r²SCAN+rVV10 gives Br2 H2 I2 Zr1 (C2/m) a H–H nearest-neighbor distance of 0.75 Å, a Zr–Br nearest-neighbor distance of 2.54 Å and a Zr–I nearest-neighbor distance of 2.92 Å. r²SCAN+rVV10 predicts that francium potassium bismuth antimonide (Fr₄K₂BiSb) (P6̄m2) has an electric field gradient (EFG) Vzz at bismuth nuclei of 7.48 ×10²¹ V/m², an asymmetry parameter of the electric field gradient at Bi of 0.00, a size of the Bi NMR quadrupolar coupling CQ of 76.3 MHz, a highest zero-field quadrupole resonance frequency of the Bi nuclei of 12.7 MHz, an electric field gradient (EFG) Vzz at antimony nuclei of 2.27 ×10²¹ V/m² and an asymmetry parameter of the electric field gradient at Sb of 0.00.